Rb3TaTe4 (I-43m) / r²SCAN+rVV10 / hole effective mass (harmonic mean over directions): 0.873 m₀
tetragonal lithium hexafluorotantalate (LiTaF6) (P4_2/mcm) / SG4 / calculated Eg: 5.85 eV
rhombohedral MgZn6S6Se (R3m) / HSE / length of lattice vector a: 3.885 Å / cell parameter along the c axis: 66.75 Å / volumetric mass density: 3.928 g/cm3 / average nearest-neighbor distance: 2.362 Å / shortest Mg nearest-neighbour distance: 2.406 Å / distance from magnesium to the furthest atom in its first coordination sphere: 2.455 Å
V7Zn (I4/mmm) / r²SCAN / bulk elastic modulus: 182 GPa
trigonal RaSr2Cd6As6 (P-31m) / HSE / calculated Eg: 0.78 eV
monoclinic C18H10Cl2N2O4 (P2_1/c) / r²SCAN+D3(BJ) / minimum optical phonon frequency ω_min at the Γ point (imaginary modes negative): 29.21 cm^-1
orthorhombic Y3Ni4Sn4 (Immm) / GGA-PBEsol / minimum optical phonon frequency ω_min at the Γ point (imaginary modes negative): 56.89 cm^-1
La4Zn2In (R-3m) / r²SCAN / formation energy per atom: -0.31 eV/atom
trigonal Ti3S4SeTe (P3m1) / r²SCAN-L / density of states within about 0.2 eV of the Fermi energy: 0.341 states/eV per atom
orthorhombic Sc2S2Se (Immm) / MS-PBEl / average volume per atom: 23.5 A^3/atom
Si4CSn3 (Pmm2), +2% biaxial strain in the (001) plane / r²SCAN / density of states within about 0.2 eV of the Fermi energy: 0.122 states/eV per atom / strain energy: 6.383 meV atom⁻¹ / mean in-plane stress σ∥ (positive = tensile): 2.285 GPa
cubic Pt2Zn (Fd-3m) / PET-OMAD-S (machine-learned potential) / minimum optical phonon frequency ω_min at the Γ point (imaginary modes negative): -91.12 cm^-1
hexagonal Na2NbVS4 (P-6m2) / SevenNet-0 (machine-learned potential) (remark: without LO-TO splitting) / top zone-centre optical mode: 388 cm^-1
Sr2FeMoSe6 (Fm-3m) / r²SCAN (remark: doubtful) / average volume per atom: 25.0 A^3/atom
orthorhombic CaSiOSe2 (P2_12_12_1) / HSE / calculated smallest valence-to-conduction band gap at the same k-point: 4.448 eV / G_Hill: 23.15 GPa / Hill Young's modulus EH: 54.46 GPa / νH: 0.176 / isotropic aggregate VP: 4.060 km s⁻¹ / transverse sound velocity vt of the polycrystalline aggregate: 2.545 km s⁻¹
CFN (Imm2), at 1 GPa / r²SCAN+D3(BJ) (remark: doubtful) / hole effective mass (harmonic mean over directions): 3.080 m₀
monoclinic CaSe2 (C2/c) / DFT-LDA / average volume per atom: 24.1 A^3/atom
hexagonal Fe6CSi2 (P-62m), treated as non-magnetic / DFT-LDA / calculated Eg: 0.00 eV
orthorhombic In2AlBAs4 (Amm2), using the In2AlBP4 cell parameters / GGA-PBEsol / reflectivity at 589 nm: 36.56 % / index of refraction n for 589 nm light: 3.893 / imaginary part of the refractive index at 589 nm: 0.778 / index of refraction n for 193 nm light: 1.224 / imaginary part of the refractive index at 193 nm: 2.698
rhombohedral Sc4PtNi2Al (R-3m), under biaxial strain of -1% in the (0001) plane / SG4 / density of states within about 0.2 eV of the Fermi energy: 0.688 states/eV per atom / strain energy: 2.189 meV atom⁻¹ / mean in-plane stress σ∥ (positive = tensile): -2.044 GPa
rhombohedral ZrMoCN (R3m), external pressure of 12 GPa / GGA-PBEsol / average volume per atom: 10.7 A^3/atom
monoclinic ordered K2Au2Sn0.5Si0.5 (C2) / PET-MAD-S 1.6 (machine-learned potential) (remark: without LO-TO splitting) / top zone-centre optical mode: 283 cm^-1
tetragonal Sc2MnAgC (P4/mmm) / SOGGA (remark: not the ground state) / net magnetization: 0.30 Bohr magnetons per atom
Cd3BeS2Te2 (Pm) / GLLB-SC / calculated Eg: 1.08 eV
trigonal ordered BaCd0.5Zn0.5OS (P3m1) / HSEsol / calculated smallest valence-to-conduction band gap at the same k-point: 3.128 eV
tetragonal CrRh2Pb (I4/mmm) / revTPSS / reflectivity at 589 nm: 64.84 % / index of refraction n for 589 nm light: 3.934 / imaginary part of the refractive index at 589 nm: 4.518 / index of refraction n for 193 nm light: 1.608 / imaginary part of the refractive index at 193 nm: 1.948
rhombohedral ordered Ga0.2In0.8As0.2Sb0.8 (R3m), under uniaxial strain of +1% in the [0001] direction / r²SCAN / density of states within about 0.2 eV of the Fermi energy: 0.057 states/eV per atom / strain energy: 0.782 meV atom⁻¹ / stress along the uniaxial loading direction (positive for tension): 0.788 GPa
Sr2CrTaO6 (P4/mbm) / PET-OMat-S (machine-learned potential) (remark: not the ground state) / bulk elastic modulus: 148 GPa
tetragonal SbSeO (I4/mmm) / MS0 / formation energy per atom: -0.67 eV/atom
MnPd11 (Immm), no spin / GGA-PBEsol / length of lattice vector a: 3.834 Å / lattice constant b: 7.685 Å / cell parameter along the c axis: 11.58 Å / volumetric mass density: 11.93 g/cm3 / average nearest-neighbor distance: 2.674 Å
Ti5Ga3 (Cmmm) / PET-MAD-S 1.6 (machine-learned potential) / formation energy per atom: -0.42 eV/atom
tetragonal TaMn2Ga (P4/mmm) / GGA-PBEsol / second-order elastic constant C12: 130.2 GPa / second-order elastic constant C13: 174.6 GPa / second-order elastic constant C33: 270.3 GPa / second-order elastic constant C44: 134.2 GPa / maximum local spin moment: 1.271 μB / spin-orbit-induced magnetic anisotropy energy (positive for an easy axis): 0.317 meV atom⁻¹